Calculated properties

compound; space group; method; formation energy from the elements [eV atom⁻¹]
WMoSi4; P4/mmm; PET-OMAD-S (machine-learned potential); -0.52